OH-terminated amorphous HfO$_2$ (6.7 OH nm⁻²), bis(cyclopentadienyl)dimethylhafnium adsorbed on a full inhibitor layer of bis(dimethylamino)dimethylsilane (bound by SiMe2(NMe2)2 + H* → SiC4H12N* + C2H7N; 1.7 per nm²), 1.19 nm² supercell, gas pressure 10 Pa / transition-state theory on ωB97M-V//r2SCAN+rVV10 (remark: not checked against measurements; one patch of a glass that a learned potential made; with estimated vibrations) / log₁₀ of the equilibrium fractional surface coverage of the undissociated molecule at 250 °C, reactions excluded -7.5
gaseous [La(NEtMe)3]2 / PBE0-D3(BJ) / shortest center-to-ligand La-N distance 2.275 Å / longest La–N distance from central atom to ligand 2.574 Å / intrinsic atomic orbital partial charge on the central lanthanum 1.08 e / QTAIM charge on the central La 2.03 e / M–M distance, where M is the central atom 3.811 Å
cubic Rh (Fm$\bar{3}$m), interstitial O-O pair, supercell size: 108 sites / DFT-r2SCAN / O–O distance in the lowest-energy configuration found 3.21 Å
gas-phase reaction Rh(EtCp)(chd) → Rh(EtCp) + chd, chd: 1,3-cyclohexadiene / PBE0-D3(BJ) (remark: not checked against measurements) / ΔH_298K of reaction 331.6 kJ mol⁻¹ / molar reaction entropy at 298 K, 1 bar 220 J/(mol K)
a-InGaZnO (In:Ga:Zn = 1:3:6), O atom (bonded to 1 In, 1 Ga and 2 Zn; 3.81 Å from the defect) at interstitial H (charge -1; as a hydroxyl; nearest metals Zn at 2.5 Å, Ga at 2.5 Å, In at 2.6 Å, Zn at 2.6 Å and Zn at 2.9 Å) / LAK on r2SCAN geometries (remark: such values missed their lab check; a learned potential made the glass; metals trap two of the electrons, and in HSE06 such forms are almost never as stable as charge +1; includes a lasting rearrangement of the glass) / ¹⁷O quadrupolar coupling constant C_Q 3.07 MHz
AlN, Al-site As, charge 0, atom: Al with 5 N at 1.93 to 2.06 Å, 4.7 Å from the defect / HSE06 ΔSCF on r2SCAN geometries (remark: such values missed their lab check, which had only other elements) / ΔBE(Al 2p) vs. defect-free bulk -0.30 eV
the gas-phase dissociation CH2FCH=CH2 → CHFCHCH2 + H, parent molecule: 3-fluoropropene / B2GP-PLYP-D3(BJ)//ωB97X-D3(BJ) (remark: not checked against measurements) / energy required to break the bond at T = 0 K 3.50 eV
a shorted capacitor of polar (Pca21) Hf0.5Zr0.5O2 (001) between Si-ended CoSi2(001) electrodes, 8 cation planes thick, ordered alloy, fluorite-type CoSi2 strained to fit the film, abrupt single-domain model, polarization counted from cubic fluorite, with 1 O removed for each outermost cation at its top interface, polarized away from the top interface / r2SCAN+rVV10 (remark: not checked against measurements) / average out-of-plane polar displacement of cations relative to anions in the bulk 0.29 Å
α-cristobalite SiO2(101) with 4.9 single silanols per nm², reaction O-GaMe2* + NH3 → O-GaMe(NH2)* + CH4 (co-reactant's ligand exchange; following O-H* + GaMe3 → O-GaMe2* + CH4; the grafted Ga is bonded to one O and one OH of the surface), 1.63 nm² cell / r2SCAN+rVV10 (remark: not checked against measurements) / energy of adsorption before reaction, with negative values for bound states -1.01 eV / E$_{rxn}$ (separated products vs. separated reactants) -0.34 eV / overall reaction energy at the best site found, separated reactants to separated products -0.81 eV / E$_{rxn}$ with the gaseous product still adsorbed, relative to the separated reactants -0.50 eV / energy required to desorb the gaseous product 0.16 eV
gas-phase reaction [La(SiH3)3]2 → 2 La(SiH3)3 / a collision-limit estimate on PBE0-D3(BJ) (remark: not checked against measurements; a species has a lower, rearranged form) / log10 of the upper limit to the high-pressure-limit rate constant (s⁻¹) at 200 °C -17.4 / log10 of the upper limit to the high-pressure-limit rate constant (s⁻¹) at 300 °C -10.2 / log10 of the upper limit to the high-pressure-limit rate constant (s⁻¹) at 400 °C -5.1
C15 ZrNi$_2$, after r2SCAN structural relaxation / r2SCAN + Boltzmann transport with a constant mean free path (remark: not checked against measurements; the lattice has imaginary phonons at 295 K in one or more functionals) / orbital MR (B ⊥ I, Bλ = 100 T nm, three-axis average) 1.3 % / orbital MR (B ⊥ I, Bλ = 1000 T nm, three-axis average) 43 % / orbital LMR at B × MFP = 100 T nm (mean of three axes) 0.69 % / orbital LMR at B × MFP = 1000 T nm (mean of three axes) 17 %
amorphous InGaZnO4 (cooled at 3 K/ps), O atom (neighbours Ga at 1.95 Å (which has 5 O), Zn at 2.00 Å (5 O), In at 2.15 Å (5 O), In at 2.37 Å (6 O)), defect-free, quenched sample 1, 1 eV broadening, energy scale calibrated to ZnO's measured peak / r2SCAN with half a core hole (remark: not checked against measurements; a learned potential made the glass) / maximum cross-section σ$_{max}$ of the 1st of 2 O K-edge absorption peaks 1.06 Mb / σ$_{peak}$ (O K-edge, 2nd of 2 peaks) 1.01 Mb
amorphous Al2O3 with 7.2 OH per nm², reaction [C6H4N3]* + MoCl5 → Cl* + [C6H4N3]MoCl4 at a full inhibitor layer of benzotriazole (bound by benzotriazole + OH* → C6H4N3* + H2O; 3.6 per nm²), 1.11 nm² cell / HSE06-D3(BJ)//r2SCAN+rVV10 (remark: not checked against measurements; one patch of a glass that a learned potential made; the slab has a lower form) / reaction energy including product desorption, relative to the separated reactants 0.68 eV
Ge(100)-(2×1), with one H on each dimer atom, etch step (*Ge)GeF3 + H2O(g) → *GeH + GeF3(OH)(g) (H2O breaking the last Ge-Ge back bond; once the site has reacted with 2 HF), 1.28 nm² cell / r2SCAN+rVV10 (remark: may include the relief of strain in an etched pit) / ΔE$_{ZPE}$ (separated reactants → separated products) -0.04 eV
the (101)[010] symmetric tilt grain boundary in θ-CuAl2 / RPBE (remark: not checked against measurements; a lower structure may exist; sensitive to the k-points) / grain boundary formation energy 0.214 J m-2
amorphous In-Zn-O with In:Zn = 1:5, Zn atom (neighbours O at 1.97, 2.00 and 2.11 Å; nearest metal Zn at 2.48 Å; 1.69 Å from the defect) at an O vacancy (charge +1; the missing O was bonded to 1 In and 3 Zn; nearest metals Zn at 1.7 Å, Zn at 2.3 Å, Zn at 2.4 Å, In at 2.6 Å and Zn at 3.3 Å) / LAK on r2SCAN geometries (remark: a learned potential made the glass; this form is never the stable one in HSE06) / s-projected atomic spin population (PAW sphere) 0.060 electrons / p-orbital spin population in the atom's PAW sphere 0.045 electrons / d-orbital spin population in the atom's PAW sphere 0.017 electrons